Calculated properties

Formula & Symmetry & Case & Functional & Remark & Result \\
\hline
magnesia & Fm-3m & N-for-O substitution complexed with a N-for-O substitution, charge +2, spin 1, about D2h symmetry, nucleus: Mg with 5 O at 2.03 to 2.11 Å and 1 N at 2.34 Å, 2.34 Å from the atom with the most spin, mean of 4 alike & hybrid DFT (HSE06) & the isotropic part lacks core polarization & smallest-magnitude principal value of the ²⁵Mg hyperfine tensor -2.06 MHz; intermediate-magnitude principal value of the ²⁵Mg hyperfine tensor -2.10 MHz; principal value of A(²⁵Mg) with the greatest magnitude -3.72 MHz \\
bilayer of GaSe-type Ga2SeTe (Se-Ga-Ga-Te from the bottom) on ZrSe2 in AbC AccA stacking & - & anion positions in capital letters, lowest plane first, strained to remove the lattice mismatch & optB86b-vdW & not checked against measurements; rough, as the gap is nearly or fully closed; sensitive to the choice of valence shells & vertical distance between the nearest atomic planes of adjacent layers 3.098 Å \\
a-InZnO (In:Zn = 2:1) & - & O atom (bonded to 3 In and 1 Zn; 3.66 Å from the defect) at interstitial H (charge +1; as a hydroxyl; nearest metals In at 2.6 Å, In at 2.7 Å, In at 2.7 Å, Zn at 2.8 Å and In at 2.9 Å) & DFT (r2SCAN) & not checked against measurements; a learned potential made the glass; includes a lasting rearrangement of the glass; without the cell's charged background, about 0.2 eV higher per unit of positive charge; with the core hole its sign may differ & O 1s BE shift (initial state only) vs. mean O BE of the defect-free film 0.69 eV; O 1s binding energy shift in the initial-state approximation, relative to the same atom without the defect 0.08 eV \\
wurtzite GaN & P63mc & F on N's site next to Zn on Ga's site, charge 0, spin 1/2, about C1 symmetry, nucleus: Ga with 4 N at 1.94 to 1.95 Å, 3.16 Å from the atom with the most spin & r²SCAN on HSE06 geometries & this charge is never the stable one; the isotropic part lacks core polarization; in a test radical the isotropic part was over 25% off the all-electron value & gallium-69 contact hyperfine constant 87.0 MHz; dipolar hyperfine coupling T(⁶⁹Ga) (A∥ = A_iso + 2T) 3.33 MHz \\
zinc-blende gallium(III) arsenide & F-43m & Os-for-Ga substitution, charge 0, spin 1/2, about C3v symmetry, nucleus: As with 4 Ga at 2.45 Å, 6.12 Å from the atom with the most spin, mean of 3 alike & DD-PBE0 on HSE06 geometries & sensitive to the k-mesh & spin-up minus spin-down electron count in the atom's Voronoi cell 0.010 electrons \\
a-InGaO (In:Ga = 1:1) & - & O atom (neighbours Ga at 1.96 Å (which has 5 O), In at 2.17 Å (5 O), In at 2.19 Å (5 O), In at 2.37 Å (6 O); 2.93 Å from the defect) at interstitial H (charge -1; as H on metal; nearest metals In at 1.7 Å, Ga at 2.7 Å, In at 2.8 Å, Ga at 2.8 Å and Ga at 3.4 Å) & r²SCAN ΔSCF & not checked against measurements; a learned potential made the glass; usually not the lowest form at this charge; without the cell's charged background, about 0.2 eV higher per unit of positive charge & ΔBE(O 1s) relative to the O mean in the defect-free film -0.13 eV \\
layered hexagonal BeO alloyed with Mg (41.7% of the cation sublattice), flat layers imposed & - & unstressed, disorder represented by a single Be28Mg20O48 quasirandom cell & HSE06 on r²SCAN+rVV10 geometries & this method missed its lab check & computed electronic band gap (counting any defect levels) 5.93 eV \\
α-Ga2O3 (R-3c) with Ta/(Ta+Ga) = 6.25% (2.6×10²¹ cm⁻³) & - & neutral dopants in a periodic supercell, undoped r2SCAN lattice parameters, without SOC & TASK on r²SCAN geometries & not checked against measurements; dopant states pin the Fermi level, so the carrier count is an estimate & average minority-spin Ta d-level energy in the conduction band above the valence-band edge 7.85 eV; bottom of the minority-spin Ta d level in the conduction band above the valence band edge 7.29 eV; top of the minority-spin Ta d-derived conduction-band states, measured from the valence band maximum 8.51 eV; filling fraction of the minority-spin Ta d level resonant with the conduction band 0.0 %; on-site Ta contribution to the minority-channel Ta d state in the conduction band 54 % \\
(O2)_i in amorphous In–Ga–Zn–O (In:Ga:Zn = 3:1:1) & - & void-adjacent site where it sits as triplet O2 in charge state 0, neither O bonded to a metal & DD-PBE0 & a learned potential made the glass; not checked against measurements, and a related check on crystals missed; one site in one model; includes a lasting rearrangement of the glass & (-2/0) CTL below the CBM 0.88 eV; (-2/-1) CTL below the CBM 1.04 eV \\
bare NiSi(010), in the setting Pnma, whose b is the shortest axis & - & C atom (bonded to 3 H and C; one of 4 alike) of intact adsorbed SiH3(NiPr2), coverage 0.89 per nm² & PBEsol ΔSCF on r²SCAN+rVV10 geometries & not checked against measurements; the thin slab distorts; the surface is metastable, as it has a lower form & C 1s CLS (reference: C bonded to 3 H and C in SiH3(NiPr2) gas, adsorbate-free surface WF added) -0.96 eV \\
amorphous In-Ga-Zn-O (In:Ga:Zn = 2:1:2) & - & O atom (of those within 4 Å) whose 1s level changes most at an O vacancy (charge +2) & LAK on r²SCAN geometries & such values missed their lab check; a learned potential made the glass; some sites include a lasting rearrangement of the glass & mean magnitude of the ¹⁷O quadrupolar coupling constant C_Q over the 3 sites coordinated by 2 In and 2 Zn 2.80 MHz; mean magnitude of the ¹⁷O quadrupolar coupling constant C_Q over the 3 sites coordinated by 3 In and 1 Zn 1.92 MHz; ¹⁷O quadrupole coupling constant magnitude C_Q averaged over the 4 sites where the ¹⁷O bonds to 1 In, 1 Ga and 1 Zn 4.81 MHz \\
the aqueous cleavage of the Ge-H bond of GeH2(SiH3)-H (a cluster model of SiGe) by water (helped by NH3) & - & 3 further explicit waters, etchant at 1 mol/L, direct path with no adduct & ωB97M-V/C-PCM//B3LYP-D4 & this method missed its lab check; ωB97M-V's barriers for Ge and SiGe are far above those from measured etch rates & activation free energy at 25 °C (largest rise from the reactants or any earlier minimum) 156.2 kJ/mol; common logarithm of the transition-state theory (TST) rate per bond per second in 1 molar etchant at 25 °C -14.6 \\